Simulation summary

At the BEEF-vdW level, 3C-GaP shows a formation energy of -0.4 eV/atom. Experimentally, it has a formation enthalpy of -24 kcal/mol, or -0.52 eV/atom (298 K).